Simulation summary

Within r2SCAN+rVV10, rhombohedral K3Rh9In3Sn8 (R-3m) (nonmagnetic calculation) is found to have a density of 7.24 g/cm³, a cohesive energy of 4.36 eV/atom and a states at Fermi level of 0.696 per eV per atom. cubic Ag4SCl2 (Fd-3m) was studied in r2SCAN+rVV10, where its density equals 5.48 g/cm³, its energy above competing phases equals 126 meV/atom and its cohesive energy equals 2.94 eV/atom. tetragonal Cu3Te3I (P-421m) (nonmagnetic calculation) was studied in r2SCAN+rVV10, where its density equals 6.36 g/cm³, its cohesive energy equals 3.07 eV/atom and its states at Fermi level equals 0.485 per eV per atom. MgSn2Se5 (P2/c) was studied in r2SCAN+rVV10, where its density equals 5.34 g/cm³, its energy above competing phases equals 35 meV/atom and its cohesive energy equals 3.43 eV/atom. HfMnAs2 (P-3m1) was studied in DFT-r2SCAN, where its density equals 8.35 g/cm³, its energy above competing phases equals -35 meV/atom, its cohesive energy equals 4.69 eV/atom and its states at Fermi level equals 0.34 per eV per atom. cubic BaSrCrTaO6 (F-43m) was studied in r2SCAN+rVV10, where its density equals 7.32 g/cm³, its energy above competing phases equals 6 meV/atom and its cohesive energy equals 6.54 eV/atom. trigonal LaC3O (P-3m1) was studied in r2SCAN+rVV10, where its density equals 5.05 g/cm³, its energy above competing phases equals 12 meV/atom, its cohesive energy equals 7.35 eV/atom and its states at Fermi level equals 0.26 per eV per atom. Ba7CuNb16O48 (P1) was studied in r2SCANh, where its density equals 5.46 g/cm³ and its energy above competing phases equals 17 meV/atom. cubic NiAlP (F-43m) was studied in DFT-r2SCAN, where its density equals 4.84 g/cm³, its cohesive energy equals 4.44 eV/atom and its states at Fermi level equals 0.158 per eV per atom. Within r2SCAN+U, monoclinic TlNi15AlSi7O32 (Cm) is found to have a density of 5.62 g/cm³ and an energy above competing phases of 19 meV/atom. Within PBE0, monoclinic CeZr6Sn16TcO48 (C2/m) is found to have a density of 6.54 g/cm³ and an energy above competing phases of 113 meV/atom. Within DFT-r2SCAN, hexagonal Ni21Cd5In9Sb7 (P-6) is found to have a density of 8.55 g/cm³, an energy above competing phases of 14 meV/atom, a cohesive energy of 3.57 eV/atom and a states at Fermi level of 0.49 per eV per atom. TlNb2S4 (R-3m) was studied in r2SCAN+rVV10, where its density equals 5.89 g/cm³, its energy above competing phases equals 69 meV/atom, its cohesive energy equals 5.14 eV/atom and its states at Fermi level equals 0.62 per eV per atom. Within DFT-r2SCAN, monoclinic Na9CaZr24N36 (Pm) is found to have a density of 5.22 g/cm³, an energy above competing phases of 35 meV/atom, a cohesive energy of 6.18 eV/atom and a states at Fermi level of 0.22 per eV per atom. Within r2SCAN+rVV10, tetragonal Mg4As2O (I4/mmm) is found to have a density of 3.82 g/cm³, an energy above competing phases of 75 meV/atom and a cohesive energy of 3.67 eV/atom. Within DFT-r2SCAN, triclinic MgRu4Os2Al2Si7 (P-1) is found to have a density of 7.82 g/cm³, an energy above competing phases of -6 meV/atom and a cohesive energy of 5.79 eV/atom. RbSn30MoSe32 (P1) was studied in r2SCAN+rVV10, where its density equals 5.97 g/cm³ and its energy above competing phases equals 36 meV/atom. Ca7Mg2N6 (C2/m) was studied in r2SCAN+U, where its density equals 2.93 g/cm³ and its energy above competing phases equals 50 meV/atom. (H3O)Cd(HCl)BrClF (C2/m) was studied in r2SCAN+rVV10, where its density equals 3.16 g/cm³, its energy above competing phases equals 27 meV/atom and its cohesive energy equals 3.02 eV/atom. Within r2SCAN+rVV10, monoclinic Ti13W2O32 (C2) is found to have a density of 4.63 g/cm³, an energy above competing phases of 27 meV/atom and a cohesive energy of 6.83 eV/atom. As measured, SrNb2O6 (monoclinic, P21/c) has a density of 5.11 g/cm³ (298 K). Within DFT-r2SCAN, orthorhombic strontium metaniobate (SrNb2O6) (Amm2) is found to have a density of 4.93 g/cm³, an energy above competing phases of 40 meV/atom and a cohesive energy of 6.61 eV/atom. monoclinic NaFeAs2O7 (P21/c) was studied in r2SCAN+U, where its density equals 3.99 g/cm³ and its energy above competing phases equals -9 meV/atom. PuBO3 (R-3c) was studied in DFT-r2SCAN, where its density equals 7.60 g/cm³ and its cohesive energy equals 6.69 eV/atom. SiI2 (P63/m) was studied in r2SCAN+rVV10, where its density equals 3.00 g/cm³, its energy above competing phases equals 78 meV/atom and its cohesive energy equals 2.85 eV/atom.